Simulation summary

[PBEsol] GeBiSbTe4, V_Ge^{0} in a sheet, 28-atom supercell: largest atomic spin magnetic moment = 0.000 Bohr magnetons
[PET-OMat-S (machine-learned potential)] Al2MnCu in P4/mmm, (110) surface, 5.9 Å film: surface energy per unit area = 1.50 J/m2
[LDA+U] monoclinic Mn2CoZnF8 in #10: magnetic moment = 1.08 Bohr magnetons per atom
[LDA] Mg2PtSi, slab cut parallel to the (10-10) plane, film thickness ~7 Å, plane indexed on the ordered lattice: workfunction = 3.90 eV
[PBEsol] Mg2ZnO3 in Immm, (001) surface, 9.1 Å film: calculated band gap = 1.30 eV
[PET-OMAD-S (machine-learned potential)] triclinic MgAl4 in #2 (remark: doubtful; without LO-TO splitting): ω_max(Γ) = 299 1/cm
[PBEsol] Ba2Ag4HfZrO8 in P-1: mean interatomic distance between zirconium and its 6 nearest neighbouring atoms = 2.135 Å
[PBE] trigonal Ga2CO in #156 (remark: without LO-TO splitting): ω_max(Γ) = 637 1/cm